Q: What does rev-vdW-DF2 give for 4-atom Cu cluster on H-passivated Si(111) with one H per surface Si atom (lowest form found, unreacted with the surface) (remark: the same calculation in r2SCAN+rVV10 missed its lab check; an atom lies within the surface; includes the cost of raising sunken adatoms to the surface; rests on an intact structure that is metastable against reacting with the surface)?
A: The binding energy per atom against isolated adatoms (positive if bound) is 0.53 eV and the energy to detach one atom as an isolated adatom is 1.23 eV.

Q: What does DFT-PBEsol give for a cluster of 2 Rh atoms on Ru(0001) precovered with 0.25 ML of O at hcp sites in a (2×2) pattern (lowest form found, unreacted with the surface) (remark: the same calculation in r2SCAN+rVV10 missed its lab check)?
A: The binding energy per atom against isolated adatoms (positive if bound) is 0.34 eV, the energy to detach one atom as an isolated adatom is 0.68 eV, the energy per atom relative to the bulk metal is 1.47 eV and the binding energy per atom against free atoms (positive if bound) is 5.21 eV.